Formula & Functional & Remark & Result \\
\hline
decomposition of surface-bound SiI$_2$ to surface-bound SiI and iodine adatom on Mo(111) & harmonic transition-state theory on rev-vdW-DF2 & this method missed its lab check on barriers; the path may rise further; only an estimate, as no saddle converged; a reactant or product has no intact minimum; further bonds break past the saddle & log10 of the forward rate constant in s⁻¹ (200 °C) 12.2; log10 of the forward rate constant in s⁻¹ (300 °C) 12.2; log10 of the forward rate constant in s⁻¹ (400 °C) 12.2; log10 of the reaction probability per collision from the gas (300 °C) 0.0 \\
CCHC* dissociation into CHC* and C* on Ru(0001) & harmonic transition-state theory on r²SCAN+rVV10//rev-vdW-DF2 & the same calculation in rev-vdW-DF2 missed its lab check on barriers & log10 of the forward rate constant in s⁻¹ (200 °C) 4.7; log10 of the forward rate constant in s⁻¹ (300 °C) 6.3; log10 of the forward rate constant in s⁻¹ (400 °C) 7.4; log10 of the backward rate constant in s⁻¹ (300 °C, per site at unit coverages) 1.4 \\
reaction Rh(Cp)* → Rh* + (Cp)* on Rh(211) & harmonic transition-state theory on rev-vdW-DF2 & this method missed its lab check on barriers & log10 of the forward rate constant in s⁻¹ (200 °C) 8.0; log10 of the forward rate constant in s⁻¹ (300 °C) 8.8; log10 of the forward rate constant in s⁻¹ (400 °C) 9.4; log10 of the backward rate constant in s⁻¹ (300 °C, per site at unit coverages) 9.8 \\